First-principles data

| Formula | Symmetry | Case | Functional | Remark | Result |
|---|---|---|---|---|---|
| 4H-SiC | - | Au<sub>Si</sub>, site 2b, first coordination shell 4 × C, average site–C distance 1.89 Å | DD-RSH-CAM | - | zero phonon line (hole capture at charge -1) 1.71 eV; relaxation energy (hole capture at charge -1) 0.25 eV; mean phonon energy (hole capture at charge -1) 85 meV; lower bound on the Huang Rhys factor (hole capture at charge -1) 3.0; classical barrier to nonradiative capture (hole capture at charge -1) 2.10 eV; emission peak if radiative (hole capture at charge -1) 1.45 eV |
| clean TiN (100) facet | - | reaction MoCl5 → MoCl4* + Cl* at a full inhibitor layer of CF3COOH (bound by CF3COOH → C2O2F3* + ½ H2; 5.6 per nm²), less one molecule per cell,, A = 1.78 nm² per cell | optB88-vdW//r2SCAN+rVV10 | not checked against measurements | transition-state energy (relative to the separated reactants) -1.28 eV; shift of the transition-state energy by the inhibitor (inhibited less uninhibited surface, each at its best site) 3.79 eV; reaction energy (from the separated reactants to the adsorbed products) -1.33 eV |
| InGaZnO<sub>4</sub> | P2/m, No. 10 | Va<sub>O</sub>–Va<sub>O</sub> pair, cation-ordered structure, O site coordinated by 1 Ga + 3 In (mean distance 2.15 Å) and O site coordinated by 1 Ga + 3 In (mean distance 2.15 Å), total magnetic moment 1 μB for q = +3 and 0 μB for q = +2 | DD-r2SCAN | one charge is never the lowest (negative U) | transition level above valence band (+3/+2) 2.05 eV; transition level below conduction band (+3/+2) 2.03 eV |
| dried non-crystalline SiO<sub>2</sub> with strained, surface-exposed Si and free OH at an areal density of 1.4 nm⁻² | - | Al atom (in C2H6Al; bonded to 2 C, and to 2 O of the surface) of reacted AlMe3 (split into C2H6Al (on O) and CH3 (on Si)), surface concentration Γ = 0.69 nm⁻² | r2SCAN on r2SCAN+rVV10 geometries | one small patch, and a learned potential made the glass; the surface is metastable, as it has a lower form; other products may be lower | Bader charge of Al (ground state) 2.37 e; Bader charge of Al (with the core hole, counting its charge) 2.58 e; adsorbate's gain of Bader electrons with the core hole (which overstates the charge transfer) 0.26 |
| Cl loss from SiCl<sub>3</sub>N(C(CH<sub>3</sub>)(NCH<sub>3</sub>))(CH<sub>3</sub>)* to give SiCl<sub>2</sub>N(C(CH<sub>3</sub>)(NCH<sub>3</sub>))(CH<sub>3</sub>)* + Cl* on the Co/Si-terminated (100) facet of CoSi | - | - | harmonic transition-state theory on rev-vdW-DF2 | this method missed its lab check on barriers; a lower, chelated state may have been missed; DFT didn't follow the whole path | log10 of the forward rate constant in s⁻¹ (200 °C) 10.2; log10 of the forward rate constant in s⁻¹ (300 °C) 10.5; log10 of the forward rate constant in s⁻¹ (400 °C) 10.8 |
| La<sub>2</sub>Ni<sub>3</sub> | Cmce, No. 64 | r²SCAN geometry, a < c < b setting | r2SCAN + spin-orbit coupling | - | mean Fermi velocity 2.78 ×10⁵ m/s |
| rock-salt ZrC | Fm-3m, No. 225 | - | RPBE + Boltzmann transport with electron-phonon scattering | the same calculation in r2SCAN missed its lab check | phonon-limited resistivity at 295 K 18.9 μΩ cm; electron mean free path at 295 K, as ρλ over the phonon-limited resistivity 16.6 nm |
| Ag on Pd's site beside a vacancy of Se in free-standing monolayer PdSe2 (pentagonal) | - | - | hybrid DFT (HSE06) | not checked against measurements | binding energy (positive if they attract) (between neutral defects) 0.67 eV |